gaseous Mo(CO)4(PH3)⁺, doublet, cation of: tetracarbonyl(phosphine)molybdenum; ωB97X-D3(BJ); ZPVE: 1.646 eV
gaseous pyridazine⁻, doublet, anion of: pyridazine; ωB97X-D3(BJ) (remark: more diffuse functions might bind the anion more; the ion is at best metastable); ZPVE: 1.955 eV